First-principles data

HSE06-D3(BJ)//r²SCAN+rVV10 gives the etch step (*O)2SiF2 + HF(g) → (*O)SiF3 + *OH (HF breaking the Si-O back bond, with a neighbouring group of the surface as the proton's relay) on hydroxylated α-quartz SiO<sub>2</sub>(0001) surface with a geminal silanol density of 9.7 OH/nm² (1.44 nm² slab cell) (remark: r2SCAN+rVV10 missed its lab check on barriers; a higher saddle may lie on the way; the saddle covers only a later part of the step) an activation barrier (from the adsorbed state) of 1.28 eV. r²SCAN+rVV10 gives the reaction SiH2Cl2 → SiH2Cl* + Cl* (dissociative adsorption) on bare Ge(100)-p(2×2), buckled-dimer reconstruction (in-plane supercell area 1.28 nm²) (remark: this method missed its lab check on barriers; a barrierless path may exist) an activation barrier (from the adsorbed state) of 0.24 eV, a transition-state energy (relative to the separated reactants) of -0.21 eV, a reverse barrier of 1.18 eV and an overall barrier (largest rise from any state to a later one) of 0.24 eV. RPBE//r²SCAN+rVV10 predicts that the reaction AlMe2(OiPr) → AlMe(OiPr)* + Me* (dissociative adsorption) on clean wurtzite ZnO(10-10) surface (in-plane supercell area 1.34 nm²) (remark: r2SCAN+rVV10 missed its lab check on barriers) has an activation barrier (from the adsorbed state) of 0.16 eV, a transition-state energy (relative to the separated reactants) of -1.28 eV and a reverse barrier of 0.68 eV. rev-vdW-DF2//r²SCAN+rVV10 predicts that the reaction N-SiH2Cl* + N → N-SiHCl* + NH (hydrogen abstraction by a radical; following N-H* + SiH2Cl2 → N-SiH2Cl* + HCl; the grafted Si is bonded to one NH of the surface) on β-Si<sub>3</sub>N<sub>4</sub>(0001) with respective NH<sub>2</sub> and NH surface densities of 6.0 and 6.0 nm⁻² (A<sub>cell</sub> = 1.50 nm²) (remark: not checked against measurements) has an activation barrier (from the adsorbed state) of 0.28 eV, a transition-state energy (relative to the separated reactants) of 0.15 eV, a reverse barrier (from the adsorbed products) of 0.18 eV and an overall barrier (largest rise from any state to a later one, desorption included) of 0.34 eV. rev-vdW-DF2//r²SCAN+rVV10 gives the etch step (*Si)Ge(OH)3 + H2O(g) → *SiH + Ge(OH)4(g) (H2O breaking the last Ge-Si back bond; once the site has reacted with 2 H2O) on H-covered Si<sub>0.5</sub>Ge<sub>0.5</sub>(100) surface (2×1, 1 H on each dimer atom) (four-coordinate Ge site, Ge-O = 1.78/1.79/1.80 Å and Ge-Si = 2.39 Å in the initial state, 2.39 Å bond dissociates, 1.22 nm² periodic cell) (remark: r2SCAN+rVV10 missed its lab check on barriers; a lower path may exist; one random arrangement of the alloy) an activation barrier (from the adsorbed state) of 1.91 eV and a transition-state energy (relative to the separated reactants) of 1.47 eV. r²SCAN+rVV10 gives the reaction NH2(g) + H* → NH3(g) (abstraction by a radical) at a surface N adatom on InN(0001)-(2×2):H with N adatoms (in-plane supercell area 1.30 nm²) (remark: this method missed its lab check on barriers; the surface has already gained unpaired spins) an activation barrier (from the adsorbed state) of 0.52 eV and an overall barrier (largest rise from any state to a later one, desorption included) of 1.35 eV. HSE06-D3(BJ)//r²SCAN+rVV10 with a ωB97M-V cluster correction predicts that the reaction Si-H* + InCp → Si-In* + CpH (ligand exchange on a hydrogen-ended surface) on H-terminated Si(100)-(2×1) with one H per dimer atom (A<sub>cell</sub> = 1.18 nm²) (remark: not checked against measurements) has an activation barrier (from the adsorbed state) of 1.51 eV, a transition-state energy (relative to the separated reactants) of 1.12 eV, a reverse barrier (from the adsorbed products) of 0.93 eV and an overall barrier (largest rise from any state to a later one, desorption included) of 1.51 eV.